First-principles data

Crystal	Case	Method	Remark	k_B T² d ln k_des/dT for molecular desorption at 250 °C [eV]	150 °C rate constant for desorption as the intact molecule, as log10(k/s⁻¹)	250 °C rate constant for desorption as the intact molecule, as log10(k/s⁻¹)	350 °C rate constant for desorption as the intact molecule, as log10(k/s⁻¹)
bare Ru(0001)	tricarbonyl(trimethylenemethane)ruthenium adsorbed on a full inhibitor layer of benzotriazole (bound by benzotriazole → C6H5N3*; 1.9 per nm²), less one molecule per cell,, 1.57 nm² cell	transition-state theory on rev-vdW-DF2//r²SCAN+rVV10	not checked against measurements; with estimated vibrations	3.11	-18.9	-11.8	-7.0